Q: What does r2SCAN-D4//ωB97X-D3(BJ) give for gaseous HfCp (name: (cyclopentadienyl)hafnium) (remark: not checked against measurements)?
A: The ionisation energy (vertical) is 5.97 eV and the vertical electron affinity is 0.42 eV.

Task: estimate the B2GP-PLYP-D3(BJ)//ωB97X-D3(BJ) result for gaseous Si(OMe)3(OEt) (name: ethoxytrimethoxysilane) (remark: not checked against measurements).
Answer: ionisation energy (vertical) 10.25 eV and adiabatic ionization energy 9.51 eV

Task: estimate the CCSD(T)//ωB97X-D3(BJ) result for gaseous SiH3(NCO) (name: (isocyanato)silane) (remark: not checked against measurements).
Answer: ionisation energy (vertical) 11.23 eV and adiabatic ionization energy 10.89 eV

Q: What does ωB97M-V//ωB97X-D3(BJ) give for gaseous FeCl2(CO) (name: carbonyldichloroiron) (remark: not checked against measurements)?
A: The ionisation energy (vertical) is 9.89 eV, the adiabatic ionization energy is 9.66 eV, the vertical electron affinity is 1.57 eV, the EA_adiab is 2.25 eV and the vertical photodetachment energy of the anion is 3.04 eV.

Task: estimate the B2GP-PLYP-D3(BJ)//ωB97X-D3(BJ) result for gaseous NbFCl3 (name: trichlorofluoroniobium) (remark: not checked against measurements).
Answer: ionisation energy (vertical) 8.01 eV, adiabatic ionization energy 7.76 eV, vertical electron affinity 1.74 eV, EA_adiab 2.26 eV and vertical photodetachment energy of the anion 2.68 eV

Task: estimate the r2SCAN-D4//ωB97X-D3(BJ) result for gaseous GaMe(OMe) (name: methoxo(methyl)gallium) (remark: not checked against measurements).
Answer: ionisation energy (vertical) 7.64 eV, adiabatic ionization energy 6.69 eV, vertical electron affinity 0.91 eV, EA_adiab 1.34 eV and vertical photodetachment energy of the anion 1.58 eV

Task: estimate the r2SCAN-D4//ωB97X-D3(BJ) result for gaseous GaO2 (name: gallium dioxide) (remark: not checked against measurements).
Answer: ionisation energy (vertical) 10.71 eV, vertical electron affinity 3.59 eV and vertical photodetachment energy of the anion 3.64 eV

Q: What does B2GP-PLYP-D3(BJ)//ωB97X-D3(BJ) give for gaseous GaBr3(C2H4) (name: tribromo(ethylene)gallium) (remark: not checked against measurements)?
A: The ionisation energy (vertical) is 10.37 eV, the adiabatic ionization energy is 9.59 eV, the vertical electron affinity is 0.26 eV, the EA_adiab is 2.10 eV and the vertical photodetachment energy of the anion is 3.35 eV.

Q: What does CCSD(T)//ωB97X-D3(BJ) give for gaseous Ti(OH)3 (name: trihydroxotitanium) (remark: not checked against measurements)?
A: The ionisation energy (vertical) is 7.61 eV, the adiabatic ionization energy is 7.37 eV, the EA_adiab is 0.30 eV and the vertical photodetachment energy of the anion is 1.06 eV.

Q: What does B2GP-PLYP-D3(BJ)//ωB97X-D3(BJ) give for gaseous CrOCl2 (name: dichlorooxochromium) (remark: not checked against measurements; spin-contaminated)?
A: The ionisation energy (vertical) is 11.36 eV, the adiabatic ionization energy is 10.78 eV, the vertical electron affinity is 2.38 eV and the EA_adiab is 2.88 eV.

Task: estimate the ωB97M-V//ωB97X-D3(BJ) result for gaseous HfCl2Br (name: bromodichlorohafnium) (remark: not checked against measurements).
Answer: ionisation energy (vertical) 7.97 eV, adiabatic ionization energy 7.72 eV, vertical electron affinity 1.32 eV, EA_adiab 1.35 eV and vertical photodetachment energy of the anion 1.46 eV

Task: estimate the ωB97M-V//ωB97X-D3(BJ) result for gaseous ScF2 (name: scandium difluoride) (remark: not checked against measurements).
Answer: ionisation energy (vertical) 7.12 eV, vertical electron affinity 1.10 eV, EA_adiab 1.13 eV and vertical photodetachment energy of the anion 1.17 eV